crystal; system; functional; remark; result
oxygen vacancy near the a-SiO2/a-InGaZnO4 interface (model 2); z = 4.4 Å into a-InGaZnO4 (z = 0 at interface 2), bonding neighbors: 1 Ga, 1 In, 1 Zn; HSE06; "one site in one model; one charge is only metastable; the defect moves or rebonds away from this site; a nearby site is lower; a lower state of another sort isn't counted; not converged with the cell's size; a lower structure may be missing; this method missed its lab check"; "+2/+1 trap level above the valence band edge of amorphous InGaZnO4 4.13 eV; thermodynamic transition level (+2/+1), energy below the conduction band minimum of amorphous InGaZnO4 -1.51 eV; +2/+1 trap level above the valence band edge of amorphous SiO2 4.88 eV; thermodynamic transition level (+2/+1), energy below the conduction band minimum of amorphous SiO2 2.60 eV"
N_O + F near the interface of amorphous Al2O3 on amorphous InGaZnO4; 6.5 Å deep in a-InGaZnO4, measured from interface 1; TASK; "one site in one model; includes a wider rearrangement of the stack; an unsure charge correction; its depth differs with its charge; the same calculation in HSE06 missed its lab check"; "+4/0 trap level above the valence band edge of amorphous InGaZnO4 1.44 eV; +4/-2 trap level above the valence band edge of amorphous InGaZnO4 1.40 eV"